Calculated properties

Within DD-PBE0 on HSE06 geometries, a complex of an oxygen vacancy and substitutional sodium on the zinc site in wurtzite zinc(II) oxide (charge 0, spin 1/2, about Cs symmetry, nucleus: Zn with 3 O at 1.93 to 1.94 Å, with the most spin, mean of 2 alike) (remark: this charge is never the stable one) is found to have a quadrupole coupling eQVzz/h of ⁶⁷Zn of 40.0 MHz and a net spin on the atom (in its Voronoi cell) of 0.190 electrons.
Within G₀W₀@r2SCAN + r2SCAN relaxation energies, substitutional platinum on the boron site in zincblende boron phosphide (remark: spin-orbit coupling matters here, and is left out; less sure for a partly filled d or f shell; not converged with the cell's size; not checked against measurements) is found to have a transition level above valence band (+1/0) of 0.80 eV and a transition level above valence band (0/-1) of 1.74 eV.
the reaction Mo(N(CH3)2)4(g) + 4 N2H4(g) → Mo(s) + 8 HCN(g) + 16 H2(g) + 2 N2(g) was studied in rev-vdW-DF2 (remark: this method missed its lab check, putting depositions too far uphill), where its electronic reaction energy equals 12.27 eV, its reaction free energy with each gas at 1 bar (200 °C) equals -5.23 eV, its reaction free energy with each gas at 1 bar (300 °C) equals -8.04 eV and its reaction free energy with each gas at 1 bar (400 °C) equals -10.89 eV.
diffusion of the interstitial B along the coincidence interface of tetragonal MoSi2(110) with Si-terminated 3C-SiC(111) (matched at 4:9 surface cells, rotated by 0.1°, SiC strained by -2% and -2.3%) was studied in DFT (r2SCAN) (remark: this method missed its lab check; an idealized interface), where its segregation energy from the same defect in bulk MoSi2 (negative if bound) equals -1.50 eV.